the hcp Ru(0001) / AlNi-terminated Cmmm Ni5Al3(001) junction, listed from the bottom up, matched at 15:4 surface cells, strained by up to 2.7%, each crystal's close-packed rows turned from the last one's by 14° by PBEsol + Landauer transport (remark: the same calculation in r2SCAN missed its lab check on sharp joins of pure metals; an idealized interface) → resistance-area product 1.92 fΩ m², R̄ (incident from bottom Ru) 79.8 %, R̄ for electrons incident from the upper Ni$_{5}$Al$_{3}$ 49.6 %, areal Landauer conductance 0.3365 ×10¹⁵ S/m²
OH-terminated α-cristobalite SiO$_{2}$(101) bearing 4.9 single Si–OH groups per square nanometer, V atom (in Cl3V; bonded to 3 Cl, and to 2 O of the surface) of the adsorbed product of the step O-H* + VCl4 → O-VCl3* + HCl, coverage 0.61 per nm² by r2SCAN on r2SCAN+rVV10 geometries (remark: the product may have lower forms) → Q$_{Bader}$ of V (ground state) 1.95 e, on-site spin magnetic moment μ$_{s}$ of V (ground state, no core hole) 0.98 μB
amorphous indium gallium zinc oxide with an atomic ratio of In:Ga:Zn = 1:3:6, O atom (bonded to 1 Ga and 2 Zn; 3.07 Å from the defect) at interstitial H (charge -1; as H on metal; nearest metals Zn at 1.6 Å, Zn at 1.7 Å, Zn at 2.8 Å, Zn at 2.8 Å and Ga at 2.9 Å) by r2SCAN meta-GGA (remark: not checked against measurements; a learned potential made the glass; usually not the lowest form at this charge; includes a lasting rearrangement of the glass; without the cell's charged background, about 0.2 eV higher per unit of positive charge; with the core hole its sign may differ) → initial-state O 1s binding energy relative to the average for oxygen in the defect-free film -0.21 eV, initial-state oxygen 1s core-electron binding energy minus that of the same atom without the defect -0.01 eV
reaction Ni(EtCp)2* → Ni(cyclo[C(CHCH3)CHCHCHCH])(EtCp)* + H* on Al-terminated NiAl(100) by RPBE//rev-vdW-DF2 → transition-state energy relative to the adsorbed reactant 1.06 eV, apparent activation energy relative to the gas-phase reactant 0.39 eV
2H-aluminium nitride, complex formed by Zn substituting for Al and a vacant N site, net spin 1 μB at charge -1 and 0 μB at charge -2 by HISS (remark: such values missed their lab check) → emission FWHM at 0 K for hole capture in charge state -2 0.53 eV
bare rutile TiO$_{2}$(110), ordered monolayer of the sulfonic acid C10H5F17O3S (R-SO3H → RSO3* + H*, R = 1H,1H,2H,2H-perfluorodecyl, H* on a surface anion), 2.09 molecules per nm², 2 per cell by rev-vdW-DF2 (remark: not checked against measurements; sensitive to the slab's thickness) → SAM formation energy per molecule vs the unfunctionalized surface and gas-phase precursor (negative if exothermic) -2.86 eV, reaction energy per unit area relative to the uncoated surface and gas-phase molecules (negative = favorable) -6.0 eV/nm²
Ge(100)-(2×1), with one SH and one H on each dimer, and every SH on the same side of the row, Mo atom (in ClMoO2; bonded to 2 O and Cl, and to S of the surface) of the adsorbed product of the step S-H* + MoO2Cl2 → S-MoO2Cl* + HCl, coverage 0.78 per nm² by r2SCAN ΔSCF on r2SCAN+rVV10 geometries (remark: not checked against measurements; the product may have lower forms; less sure, as electrons probably drifted into a level that the hole pulls down; less sure for a transition metal in a compound) → ΔBE(Mo 3d5/2) vs. Mo bonded to 2 O and 2 Cl in MoO$_{2}$Cl$_{2}$(g) -3.61 eV, final-state term of ΔE$_{B}$(Mo 3d5/2) relative to Mo coordinated to 2 O and 2 Cl in gaseous MoO$_{2}$Cl$_{2}$ -2.88 eV
GaAs (gallium monoarsenide) (F-43m), beryllium interstitial at the As-core 30-degree Shockley partial, Burgers vector 1/6⟨112⟩, line along ⟨110⟩, glide plane (111), core structure: glide set, with its core atoms paired along the line, one defect per 16.0 Å of line by r2SCAN meta-GGA → shortest bond length of Be at the dislocation core in the 0 charge state 2.11 angstrom, Loewdin partial charge of the beryllium atom at the dislocation core, for overall defect charge 0 1.36 e, core-centre distance of the minimum-energy site, charge 0 1.1 angstrom, excess Voronoi volume of its most stable site in the clean dislocation core, for charge state 0 3.0 %
monoclinic hafnium dioxide (P2$_{1}$/c), complex formed by Al substituting for Hf and Sc substituting for Hf, charge -1, spin 1/2, about C1 symmetry, nucleus: Sc with 7 O at 2.04 to 2.76 Å, part of the defect, 2.76 Å from the atom with the most spin by r2SCAN on HSE06 geometries (remark: not checked against measurements; this charge is never the stable one) → eQV_zz/h at the ⁴⁵Sc nucleus -33.3 MHz
oxygen solute at the Σ5 (310)[001] coincidence-site-lattice symmetric tilt boundary in bcc tungsten, one solute atom per 0.79 nm² by r2SCAN meta-GGA (remark: not checked against measurements) → free surface segregation energy E$_{seg}$ (bulk W interstitial reference, most stable site on either fracture surface, exothermic negative) -5.55 eV
clean Ni(111), S atom (in C2H5S; bonded to C, and to 3 Ni of the surface) of reacted EtSH (split into C2H5S (on Ni) and H (on Ni)), coverage 1.20 per nm² by r2SCAN ΔSCF on r2SCAN+rVV10 geometries (remark: not checked against measurements; other products may be lower) → core-level S 2p3/2 binding-energy shift (relative to S bonded to H and C in gaseous EtSH, after adding the adsorbate-free surface's work function) -1.93 eV, initial-state part of the S 2p3/2 shift (relative to S bonded to H and C in gaseous EtSH, after adding the adsorbate-free surface's work function) 1.89 eV, final-state (screening) part of the S 2p3/2 shift (relative to S bonded to H and C in gaseous EtSH, after adding the adsorbate-free surface's work function) -3.82 eV
Rh(111) with 1.0 F per nm² on its terrace, etch step *RhF3 + *F → RhF4(g) (the Rh is an adatom, and takes F from the terrace), 0.99 nm² cell by r2SCAN+rVV10 (remark: not checked against measurements; a higher saddle may lie on the way; r2SCAN+rVV10's magnetism here may be an artefact) → reverse barrier from the adsorbed products 0.60 eV